DFT results

3C-SiC (space group F-43m), Ca on Si's site, charge -1, 1 unpaired electron, no free-carrier scattering | PBEsol (partly with r2SCAN force constants) + T-matrix and Boltzmann transport (remark: the same calculation in r2SCAN missed its lab check on dopants that give free carriers; the defect's scattering is probably a little low; leaves out scattering by the defect's spin or reorientation; may not be converged in the phonon mesh; rough, as it's largely extrapolated to long waves; from a small supercell, whose images affect the defect strongly; sensitive to a small gap between the defect's levels) | lattice thermal conductivity (LTC) with 1 × 10^21 defects/cm^3 at T = 300 K 54.1 W m⁻¹ K⁻¹
rhombohedral ZnInGaO$_4$ (space group R3m), gallium-site iron, ordered structure, charge state +1, 4 unpaired electrons, phonon-carrier scattering neglected, defect concentration 1×10²⁰ cm⁻³, directionally averaged | HSE06 (partly with r2SCAN force constants) + T-matrix and Boltzmann transport (remark: the same calculation in r2SCAN missed its lab check on dopants that give free carriers; leaves out scattering by the defect's spin or reorientation; the change in the bonds probably reaches beyond the atoms calculated; the real, disordered material conducts heat much less well) | lattice thermal conductivity at 300 K with defect scattering from the mass difference only 25.3 W m⁻¹ K⁻¹
diamond (C), lithium interstitial defect, defects of charge +1, ignoring scattering from mobile carriers | PBEsol (partly with r2SCAN force constants) + T-matrix and Boltzmann transport (remark: the same calculation in r2SCAN missed its lab check on dopants that give free carriers; from a small supercell, whose images affect the defect strongly) | κ$_{ph}$ (T = 300 K, n$_{def}$ = 1 × 10¹⁷ cm⁻³) 2310 W m⁻¹ K⁻¹ | κ$_{ph}$ (T = 300 K, n$_{def}$ = 1 × 10¹⁸ cm⁻³) 2280 W m⁻¹ K⁻¹ | phonon thermal conductivity at 300 K and a defect density of 1 × 10¹⁹ cm⁻³ 2050 W m⁻¹ K⁻¹ | lattice thermal conductivity at 300 K for a defect concentration of 1 × 10²⁰ cm⁻³ 1320 W m⁻¹ K⁻¹ | lattice thermal conductivity (LTC) with 1 × 10^21 defects/cm^3 at T = 300 K 668 W m⁻¹ K⁻¹
GaAs, hydrogen interstitial defect, defects of charge -1, ignoring scattering from mobile carriers | PBEsol (partly with r2SCAN force constants) + T-matrix and Boltzmann transport (remark: the same calculation in r2SCAN missed its lab check on dopants that give free carriers; the defect's scattering is probably a little low; from a small supercell, whose images affect the defect strongly) | κ$_{ph}$ (T = 300 K, n$_{def}$ = 1 × 10¹⁷ cm⁻³) 35.9 W m⁻¹ K⁻¹ | κ$_{ph}$ (T = 300 K, n$_{def}$ = 1 × 10¹⁸ cm⁻³) 35.2 W m⁻¹ K⁻¹ | phonon thermal conductivity at 300 K and a defect density of 1 × 10¹⁹ cm⁻³ 31.1 W m⁻¹ K⁻¹ | lattice thermal conductivity at 300 K for a defect concentration of 1 × 10²⁰ cm⁻³ 20.0 W m⁻¹ K⁻¹ | lattice thermal conductivity (LTC) with 1 × 10^21 defects/cm^3 at T = 300 K 8.81 W m⁻¹ K⁻¹
zinc blende GeSi, silicon-site nickel, ordered structure, neutral charge state, defect concentration 1×10²⁰ cm⁻³ | r2SCAN + T-matrix and Boltzmann transport (remark: this method missed its lab check; rough, as its electronic state depends on the k-points; the real, disordered material conducts heat much less well) | lattice thermal conductivity at 300 K with a boundary scattering length of 20 nm 6.85 W m⁻¹ K⁻¹ | lattice thermal conductivity at 300 K with a boundary scattering length of 100 nm 12.2 W m⁻¹ K⁻¹ | lattice thermal conductivity at 300 K with a boundary scattering length of 1000 nm 16.4 W m⁻¹ K⁻¹
AlN, aluminum-site vanadium, +2 charge state, 1 × 10²⁰ defects per cm³, excluding scattering by free carriers, isotropic average | PBEsol (partly with r2SCAN force constants) + T-matrix and Boltzmann transport (remark: the same calculation in r2SCAN missed its lab check on dopants that give free carriers; the defect's scattering is probably a little low) | lattice thermal conductivity κ$_L$ at 300 K including only the force-constant perturbation of the defect 228 W m⁻¹ K⁻¹
alpha-Al$_2$O$_3$ (space group R$\bar{3}$c), aluminum-site lead, N$_{defect}$ = 1e20 cm^-3, charge state +1, free-carrier scattering omitted | r2SCAN + T-matrix and Boltzmann transport (remark: this method missed its lab check on dopants that give free carriers; the defect's scattering is probably a little low; may not be converged in the phonon mesh) | lattice thermal conductivity perpendicular to the c axis at 300 K 25.4 W m⁻¹ K⁻¹ | κ$_{ph}$(300 K) along c 26.5 W m⁻¹ K⁻¹